First-principles data

r2SCAN+rVV10 run on fully strained (unrelaxed in-plane) epitaxial Al layer on Ru(0001), 1 ML thick finished: work function (WF) = 4.41 eV, nearest-neighbour distance between first-layer atoms and substrate Ru atoms = 2.63 angstrom, abs(μ_spin) per atom (Hirshfeld, top layer) = 0.00 μB
r2SCAN+rVV10 run on pristine Cu(111), inhibitor layer of HCOOH (bound by HCOOH → CHO2* + ½ H2), 1.48 nm² surface unit cell, packing density 0.7 molecules/nm² finished: E_vac − E_F = 4.82 eV